Computed values

CdO (space group I4/m) / PBEsol+D3 / softest optical mode frequency at q = 0 (negative if unstable) 29.63 cm-1
Ca2AgO6I (space group #146), under uniaxial strain of +4.5% in the [1-100] direction, other dimensions fixed / r²SCAN / softest optical mode frequency at q = 0 (negative if unstable) 53.86 cm-1 / relative permittivity εr (electronic contribution, averaged over directions) 3.541 / isotropically averaged refractive index n(λ → ∞) 1.882
Rb2TaCl6 (space group #225) / MACE-MPA-0 (machine-learned potential) / softest optical mode frequency at q = 0 (negative if unstable) 38.66 cm-1
Ag2ScInBr6 (space group R3) / optPBE-vdW / softest optical mode frequency at q = 0 (negative if unstable) 31.78 cm-1
Zr5VAu2 (space group P-4m2) / r²SCAN (remark: not the ground state) / softest optical mode frequency at q = 0 (negative if unstable) 86.57 cm-1
YZrSn (space group #129), with the lattice vectors of YZrBi / r²SCAN / softest optical mode frequency at q = 0 (negative if unstable) 80.49 cm-1
beta-cristobalite silicon(IV) oxide (space group #122), +3% (110) biaxial strain / r²SCAN / softest optical mode frequency at q = 0 (negative if unstable) 114.5 cm-1
ordered Y2Si0.5Ge0.5S (space group #119) / PET-OMat-S (machine-learned potential) / softest optical mode frequency at q = 0 (negative if unstable) 97.15 cm-1
TeSe3O (space group #1) / HSE / softest optical mode frequency at q = 0 (negative if unstable) 31.66 cm-1
ordered NbSi0.75Ge0.25S (space group #121), with the lattice vectors of Nb4Si3GeSe4 / r2SCAN+D3(BJ) / softest optical mode frequency at q = 0 (negative if unstable) 108.1 cm-1
CsRbNaAlH6 (space group F-43m) / GGA-PBEsol / softest optical mode frequency at q = 0 (negative if unstable) 85.50 cm-1 / relative permittivity εr (electronic contribution, averaged over directions) 3.714 / isotropically averaged refractive index n(λ → ∞) 1.927 / signed birefringence (nε − nω) 0.000
CsK4CuO2Se (space group P4/mmm), +1.5% uniaxial strain along [001], other dimensions held / GGA-PBEsol / softest optical mode frequency at q = 0 (negative if unstable) 49.93 cm-1
Hf3Sn (space group #221), with the lattice vectors of Ti3Sn / SevenNet-l3i5 (machine-learned potential) / softest optical mode frequency at q = 0 (negative if unstable) 114.6 cm-1
CuAl2-type AgIn2, -3% (110) biaxial strain / GGA-PBEsol / softest optical mode frequency at q = 0 (negative if unstable) 50.02 cm-1
cotunnite hafnium(IV) oxide, -2.4% (001) biaxial strain / GGA-PBEsol / softest optical mode frequency at q = 0 (negative if unstable) 85.86 cm-1 / relative permittivity εr (electronic contribution, averaged over directions) 5.776 / isotropically averaged refractive index n(λ → ∞) 2.403 [experimental value: unstrained HfO2 (phase not stated): electronic permittivity = 4 (from refractive index squared), refractive index = 2.08 (at 600 nm, 298 K)]
ZrC (space group P6/mmm), on the lattice of ZrO / GGA-PBEsol / softest optical mode frequency at q = 0 (negative if unstable) 96.53 cm-1